Calculated properties

Q: What does optB88-vdW//rev-vdW-DF2 give for the reaction TiBr4(g) + 2 Si2H6(g) → TiSi2(s) + 2 SiBr2(g) + 6 H2(g) (remark: this method missed its lab check, putting depositions too far uphill)?
A: The electronic energy change of the reaction, ΔE is 2.67 eV, the free energy change of the reaction at 200 °C, 1 bar of each gas is -0.33 eV, the free energy change of the reaction at 300 °C, 1 bar of each gas is -0.89 eV and the free energy change of the reaction at 400 °C, 1 bar of each gas is -1.45 eV.

Q: What does scalar-relativistic MP2 give for the isolated neutral Nb–Re diatomic system (lowest electronic state obtained, classical binary collision, repulsive part of the potential only, energy in the centre-of-mass frame) (remark: not checked against measurements; less sure, as one determinant describes the pair poorly; far from CCSD(T), as second order isn't enough)?
A: The momentum-transfer cross section at 100 eV is 4.62 Å², the momentum-transfer cross section at 300 eV is 3.20 Å², the momentum-transfer cross section at 1000 eV is 1.91 Å² and the momentum-transfer cross section at 3000 eV is 1.07 Å².

Q: What does HSE06 on r2SCAN geometries give for a Zn atom (bonded to 3 O at 1.81 to 2.04 Å) in amorphous InGaZnO4 of low density (5.53 g/cm³) (defect-free, quenched sample 3) (remark: such values missed their lab check; a learned potential made the glass)?
A: The C_Q (e²qQ/h) of ⁶⁷Zn is 54.1 MHz.

Q: What does GGA-PBEsol give for w-AlN:(Zn,O) with Zn substituting 4.17% of cations and O substituting 4.17% of anions (stress-free, Al46Zn2N46O2 SQS supercell, one configuration) (remark: the same calculation in r2SCAN+rVV10 missed its lab check)?
A: The thickness-mode electromechanical coupling coefficient kt² is 7.4 %.

Q: What does rev-vdW-DF2 give for a parallel bilayer of PtSe2 on SnS2 midway between AbC AbC and AbC BcA stacking (stacking listed bottom to top, anions in uppercase, layers strained to a common in-plane lattice constant) (remark: not checked against measurements; sensitive to the choice of valence shells)?
A: The stacking energy relative to AbC AbC is 24.42 meV per unit cell and the interlayer spacing d (between the facing atomic planes) is 3.019 Å.

Task: estimate the scalar-relativistic PBE0 result for the isolated neutral Se–Ba diatomic system (most stable electronic state found, E = 0 for the dissociated atoms) (remark: not checked against measurements).
Answer: energy relative to the separated atoms at R = 0.7 Å 920.3 eV, energy relative to the separated atoms at R = 0.8 Å 557.2 eV, energy relative to the separated atoms at R = 0.9 Å 350.8 eV, energy relative to the separated atoms at R = 1 Å 230.9 eV, energy relative to the separated atoms at R = 1.1 Å 156.4 eV and energy relative to the separated atoms at R = 1.2 Å 107.3 eV

Task: estimate the r2SCAN-D4/SMD//B3LYP-D4 result for aqueous-phase Si–F bond scission by water, assisted by H3PO4, in a Si(OSiH3)3–F cluster representing fluorinated SiO2 (with 3 extra explicit water molecules and 1 M etchant, via an associative route) (remark: this method missed its lab check).
Answer: Gibbs energy of activation at 25 °C taken as the largest increase from the reactants or any preceding minimum 62.8 kJ/mol and log10(k_Eyring/s⁻¹) per bond at 25 °C with 1 mol/L etchant 1.8

Task: estimate the r2SCAN+rVV10 result for a short-circuited metal-insulator-metal stack (metal: Ni(111), insulator: wurtzite Al0.75Sc0.25N(0001)) (8-cation-layer monodomain film, minority cations ordered in zigzag chains, sharp interfaces, fcc Ni electrodes strained to the film lattice, layer index increasing in the direction of the polarization) (remark: not checked against measurements).
Answer: mean net Bader charge on the cations of cation layer 1 2.24 e, mean net Bader charge on the cations of cation layer 2 2.26 e, mean net Bader charge on the cations of cation layer 3 2.26 e, mean net Bader charge on the cations of cation layer 4 2.26 e, mean net Bader charge on the cations of cation layer 5 2.26 e and mean net Bader charge on the cations of cation layer 6 2.26 e

Q: What does HSE06 + Boltzmann transport with a constant mean free path give for BaPtSi3 [I4mm, #107] (r2SCAN-relaxed structure) (remark: not checked against measurements)?
A: The transverse ordinary magnetoresistance Δρ/ρ0 (three-axis mean, B × mean free path = 100 T·nm) is 1.3 %, the transverse ordinary magnetoresistance Δρ/ρ0 (three-axis mean, B × mean free path = 1000 T·nm) is 34 %, the longitudinal orbital MR ratio [ρ(B) − ρ(0)]/ρ(0) at Bℓ = 100 T nm, three-axis mean is 0.58 % and the longitudinal orbital MR ratio [ρ(B) − ρ(0)]/ρ(0) at Bℓ = 1000 T nm, three-axis mean is 15 %.

Q: What does binary-encounter-Bethe (BEB) theory on Hartree-Fock orbitals with an ωB97M-V threshold give for gaseous TaH4 (name: tantalum tetrahydride) (remark: not checked against measurements; Hartree-Fock's electronic state may differ from DFT's)?
A: The total ionisation cross section σ_ion for 8 eV electrons is 0.00555 Å², the total ionisation cross section σ_ion for 10 eV electrons is 0.207 Å², the total ionisation cross section σ_ion for 12 eV electrons is 0.398 Å², the total ionisation cross section σ_ion for 15 eV electrons is 1.60 Å², the total ionisation cross section σ_ion for 20 eV electrons is 3.57 Å² and the total ionisation cross section σ_ion for 30 eV electrons is 5.74 Å².

Q: What does TASK on r2SCAN geometries give for the F-43m SiGe host with bismuth incorporated at 3.12% of the silicon lattice positions (7.3×10²⁰ cm⁻³) (ordered alloy, periodic dopants in charge state q = 0, undoped lattice parameters from r2SCAN, w/o SOC) (remark: the same calculation in HSE06 missed its lab check; the band is ill-defined at some k-points; the mass is rough, as the band is strongly mixed)?
A: The electron conductivity effective mass is 0.385 m₀ and the unscreened plasma frequency is 1.62 eV.

Task: estimate the r²SCAN result for zinc blende GaN with Zn on 25% of the cation sites and Si on 25% of the cation sites (stress-free, one quasi-random Ga24Zn12Si12N48 cell) (remark: not checked against measurements).
Answer: unit-cell dimension a 4.433 Å

Q: What does transition-state theory on rev-vdW-DF2//r2SCAN+rVV10 (no better than guessing on published processes) give for the initial uptake of tricarbonyl(trimethylenemethane)ruthenium after the inhibitor (dimethylamino)trimethylsilane (100 Pa; a layer with a one-molecule gap in each cell wherever it stays) on Ru(0001) (bare) versus the hydroxylated monoclinic ZrO2(-111) surface (4.5 bridging OH groups per nm²) (10 Pa precursor partial pressure) (remark: this method missed its lab check on sticking probabilities; first steps on ideal surfaces, not a film's selectivity; the limits are for a further step that takes 1 s or no time; this approach missed its lab check on selectivity; uptake on Ru(0001) may be too high)?
A: The lower limit of the common logarithm of the Ru(0001)-to-ZrO2 uptake-rate ratio at 150 °C is 13.5 and the maximum log10 ratio of uptake rates, Ru(0001) over ZrO2, at 150 °C (upper bound) is 20.9.

Q: What does ωB97M-V//r2SCAN+rVV10 give for W(CO)6 on NH2/H-terminated Si(100)-(2×1), one of each per dimer, with the NH2 groups all on one side of the dimer row (coverage 0.85 × 10¹⁴ cm⁻², molecular state) (remark: not checked against measurements)?
A: The E_slab+ads − E_slab − E_ads,free is -0.54 eV.

Task: estimate the transition-state theory on optB88-vdW//r2SCAN+rVV10 result for the reaction Ta(NMe2)5 → Ta(NMe2)4* + NMe2* (Ta(NMe2)5 = pentakis(dimethylamido)tantalum) at a full inhibitor layer of acetylacetone (enol) (bound by Hacac → C5H7O2* + ½ H2; 2.5 per nm²), less one molecule per cell, on Ru(0001) (clean surface) (1.57 nm² surface unit cell, gas-phase pressure of 10 Pa) (remark: not checked against measurements; a product has no bond to the surface, and might desorb; with estimated vibrations).
Answer: log₁₀ of the net reaction rate per surface site (s⁻¹) at 150 °C, side reactions ignored -22.2, log₁₀ of the net reaction rate per surface site (s⁻¹) at 250 °C, side reactions ignored -19.3 and log₁₀ of the net reaction rate per surface site (s⁻¹) at 350 °C, side reactions ignored -17.6

Task: estimate the ωB97X-D3(BJ) result for gaseous BeCl⁺ (singlet, cation of: beryllium monochloride).
Answer: ZPE 0.063 eV and harm. freq. 1013 cm⁻¹

Q: What does r2SCAN ΔSCF on r2SCAN+rVV10 geometries give for a surface Hf atom (bonded to 6 O, and to S of the adsorbate; 2.0 Å below the adsorbate-free surface's top heavy atom; one of 2 alike) beside the adsorbed product of the step OH* + EtSH → SEt* + H2O on hydroxylated monoclinic HfO2(-111), with 2.3 terminal OH and 2.3 bridging OH per nm² (coverage 0.76 per nm²) (remark: its lab check passed, but had no case like this; its calibration, in a metal, may not carry over; the product may have lower forms; less sure for a transition metal in a compound)?
A: The Hf 4f7/2 core ionization energy (relative to the vacuum level of the surface with no adsorbate, calibrated using one experimental peak) is 21.29 eV.

Task: estimate the PBE0-D3(BJ)/SMD//B3LYP-D4 result for the aqueous cleavage of the Si-O bond of Si(NH2)(OH)2-OSiH3 (a cluster model of silicon oxynitride) by OH⁻ (3 further explicit waters, etchant at 1 mol/L, associative path) (remark: this method missed its lab check).
Answer: Gibbs energy of activation at 25 °C taken as the largest increase from the reactants or any preceding minimum 48.7 kJ/mol and log10(k_Eyring/s⁻¹) per bond at 25 °C with 1 mol/L etchant 4.3

Task: estimate the detailed balance with unit sticking on rev-vdW-DF2 result for AlHCl2 on the Al-terminated (100) surface of RuAl (remark: this method missed its lab check on binding energies).
Answer: log10 of the desorption rate constant in s⁻¹ at 200 °C -8.5, log10 of the desorption rate constant in s⁻¹ at 300 °C -4.0 and log10 of the desorption rate constant in s⁻¹ at 400 °C -0.9

Q: What does r2SCAN+rVV10 give for one Ag atom on suspended single-layer 1H-WS2 with a pair of neighbouring V_S in the upper face (adatom site after deposition from below)?
A: The electrons lost by Ag according to Bader charge analysis is 0.51 e, the μ_Ag (Hirshfeld) is 0.05 μB, the net spin moment is 1 μB and the nearest-neighbor Ag–S distance is 2.63 Å.

Task: estimate the r2SCAN+rVV10 result for HfCl4 adsorbed on a full inhibitor layer of pyridine (bound by pyridine → C5H4N* + ½ H2; 4.6 per nm²) on Mo(110) (clean surface) (surface cell area 1.54 nm²).
Answer: shortest hafnium–carbon distance, from the molecule to an inhibitor 2.75 Å, z(Hf, precursor) − z(top heavy atom, undisturbed layer) 1.8 Å and net Bader charge of the adsorbed molecule -0.12 e

Q: What does HSE06 on r2SCAN geometries give for an O atom (bonded to 3 In; 3.35 Å from the defect) at interstitial H (charge -1; as H on metal; nearest metals In at 2.0 Å, In at 2.0 Å, In at 2.8 Å, In at 2.9 Å and In at 3.0 Å) in non-crystalline In–Ga–Zn oxide with [In]:[Ga]:[Zn] = 3:1:1 (remark: such values missed their lab check; a learned potential made the glass; usually not the lowest form at this charge; includes a lasting rearrangement of the glass)?
A: The nuclear quadrupole coupling constant C_Q of ¹⁷O is 5.57 MHz.

Q: What does RPBE give for Hg solute occupying a host-atom site in the Σ5 (210)/[001] symmetric tilt GB of fcc Al (mercury at an areal density of one atom per 0.18 nm² of interface, tensile loading normal to the interface at 0 K, no transverse strain allowed, 32-site bicrystal with a minimum width of 4.0 Å and interfaces 15 Å apart) (remark: not checked against measurements)?
A: The relative change in ideal tensile strength σ_max from the clean-boundary value is -45.5 %.

Q: What does r2SCAN+rVV10 give for individual Pd atom on a free-standing 1H-MoSe2 monolayer in which O occupies one Se site of the upper Se plane (adatom site after deposition from below)?
A: The electrons lost by Pd according to Bader charge analysis is 0.08 e, the μ_Pd (Hirshfeld) is 0.00 μB, the net spin moment is 0 μB, the nearest-neighbor Pd–Se distance is 2.41 Å and the nearest-neighbor Pd–Mo distance is 2.90 Å.

Task: estimate the PBEsol on rescaled r2SCAN geometries result for a free-standing 1.86 nm thick (111) film of Cu [Fm-3m] (9 atomic layers, with 9 O atoms/nm² adsorbed in an ordered layer on the top face) (remark: this method missed its lab check on elements' work functions).
Answer: average work function of the top and bottom surfaces 5.74 eV

Task: estimate the rev-vdW-DF2 result for adsorbed CCHNCC on Ni(111) (remark: this method missed its lab check).
Answer: energy of formation from CH4(g), NH3(g) and H2(g) 6.34 eV

Q: What does rev-vdW-DF2//r2SCAN+rVV10 give for the removal of one surface atom as H2O(g) on initially clean α-Al2O3(0001) surface after adsorption of 15.3 HCl molecules per nm² (1.37 nm² supercell) (remark: not checked against measurements; a rebuilt layer, which a real surface needn't reach; an upper bound)?
A: The ΔE_removal at the most favorable site found, with any ligands drawn from the surface is 1.51 eV.

Task: estimate the RPBE//r2SCAN+rVV10 result for the reaction Cl(g) → Cl(surface) on Cl adsorbed on clean InP(110), coverage 16.3 nm⁻² (1.47 nm² supercell) (remark: r2SCAN+rVV10 missed its lab check on metals; a rebuilt layer, which a real surface needn't reach).
Answer: coverage-averaged reaction energy, 0 → this coverage -2.43 eV

Q: What does r2SCAN ΔSCF on r2SCAN+rVV10 geometries give for a Cl atom (in CH3AlCl; bonded to Al; accepting 3 H bonds from N) of the adsorbed product of the step N-H* + AlMe2Cl → N-AlMeCl* + CH4 on NH2/H-terminated AlN(10-10) (one NH2 on each top-layer Al, one H on each top-layer N) (coverage 1.08 × 10¹⁴ cm⁻²) (remark: its lab check passed, but had no case like this; the product may have lower forms)?
A: The Cl 2p3/2 core ionization energy (relative to the vacuum level of the surface with no adsorbate, calibrated using one experimental peak) is 203.27 eV.

Q: What does r2SCAN+rVV10 give for the reaction O-H* + MoF6 → O-MoF5* + HF on TiN(111), with a full layer of O in the places of the next N, and H on one O in three (0.93 nm² cell) (remark: this method missed its lab check on barriers; includes a rearrangement of the surface)?
A: The activation energy from the adsorbed state is 1.15 eV.

Task: estimate the transition-state theory with Eckart tunneling on ωB97M-V//ωB97X-D3(BJ) result for the gas-phase reaction Si(CH3)3(N(CH3)2) + Si(OH)(NH2)3 → Si(CH3)3(OSi(NH2)3) + HN(CH3)2 (second reactant: a molecular model of a silanol on nitride; surface modeled: silicon nitride) (remark: not checked against measurements).
Answer: log₁₀[k∞(100 °C)/(cm³ molec⁻¹ s⁻¹)] -24.8, log₁₀[k∞(200 °C)/(cm³ molec⁻¹ s⁻¹)] -23.2, log₁₀[k∞(300 °C)/(cm³ molec⁻¹ s⁻¹)] -22.2 and log₁₀[k∞(400 °C)/(cm³ molec⁻¹ s⁻¹)] -21.4

Q: What does r2SCAN-D4//PBE0-D3(BJ) give for the gas-phase reaction TeH(OH) → Te + H2O (remark: not checked against measurements; spin-orbit coupling is treated only roughly)?
A: The reaction enthalpy at 298 K is 38.3 kJ/mol.